First-principles data

compound & space group & method & remark & result \\
\hline
AlCLi & Pnma, No. 62 & DFT (r2SCAN) & - & volume 10.0 Å³ per atom \\
Fe$_2$Pd & P6$_3$/mmc, No. 194 & DFT (r2SCAN) & - & formation energy 0.01 eV per atom \\
B$_2$TaW(001) & P2$_1$/m, No. 11 & DFT (r2SCAN) & - & surface energy 3.35 J/m² \\
BiNaS$_2$ & Fdd2, No. 43 & DFT (r2SCAN) & - & net magnetic moment 0.00 μB per atom \\
Sc3IrS6 & Fdd2 & G0W0 from r2SCAN & - & theoretical excess of the least direct gap over the band gap by G0W0, before the exciton 0.00 eV \\
chalcopyrite BCuSe$_2$ & - & r2SCAN+rVV10 & - & net magnetic moment 0.00 μB per atom \\
MgRhCuCdSb2 & Cc & hybrid DFT (HSE06) & - & theoretical band gap 0.00 eV \\
LaMoO$_6$Sb & P2$_1$/c, No. 14 & DFT (r2SCAN) & - & density 5.42 g/cm³; energy above competing phases 46 meV/atom; cohesive energy 5.68 eV/atom \\
Ba$_2$MoO$_6$Zn & Fm$\bar{3}$m, No. 225 & DFT (r2SCAN) & - & bulk modulus 141 GPa \\
Al$_{13}$MgNaTe$_{20}$($\bar{1}$11) & P1, No. 1 & r2SCAN+rVV10 & may be polar & surface energy 0.42 J/m² \\
CoHf$_9$Re$_4$ & P6$_3$/mmc, No. 194 & DFT (r2SCAN) & - & density 15.01 g/cm³; energy above competing phases -54 meV/atom; cohesive energy 6.93 eV/atom; states at Fermi level 0.64 per eV per atom \\
Pt$_6$SnTi & R$\bar{3}$m, No. 166 & DFT (r2SCAN) & - & density 17.67 g/cm³; energy above competing phases 11 meV/atom; cohesive energy 5.91 eV/atom; states at Fermi level 0.26 per eV per atom \\
Mg$_{21}$O$_{26}$Ti$_6$ & Fm$\bar{3}$m, No. 225 & DFT (r2SCAN) & - & shear modulus 136 GPa; Young's modulus 324 GPa \\
GeO$_6$Si$_2$ & Pbcn, No. 60 & r2SCAN+rVV10 & - & density-of-states mass of the electrons 0.43 mₑ; density-of-states mass of the holes 3.48 mₑ; electrons' least distance to the next band, among the states near their edge 0.75 eV; electron mass in the lightest direction 0.43 mₑ; electron mass in the heaviest direction 0.45 mₑ; distance from the electrons' edge to the other spin's 0.00 eV \\
Al$_4$Ge$_3$O$_{24}$Sb$_4$Si(100) & Cmm2, No. 35 & band alignment in G0W0 (on r2SCAN's bands) & - & ionisation energy by G0W0 9.84 eV; electron affinity by G0W0 at the most stable face 4.89 eV \\
SrMo2Si2C & P4/mmm & DFT (r2SCAN) & - & volume 16.6 Å³ per atom \\